Task: estimate the r2SCAN result for a CuAs2O6(13-2) slab (C2/m, no. 12).
Answer: surface energy 0.8 J/m²

Q: What does HSE06 (on a learned potential's structures, which DFT didn't relax again where its forces were small, with any size correction from that potential's own relaxations, and in HSE06's lattice) give for tetragonal strontium hafnate (I4/mcm, no. 140) (remark: here with no correction for the supercell's size)?
A: The migration barrier for O by vacancies in all three directions, by HSE06 is 0.57 eV.

Q: What does HSE06 give for bismuth tantalum oxide (Bi4Ta2O11) (P-1, no. 2)?
A: The static permittivity is 63.

Task: estimate the r2SCAN result for barium cobalt niobium oxide (Ba4CoNbO8) (Cmmm, no. 65).
Answer: net moment 0.0 μB per atom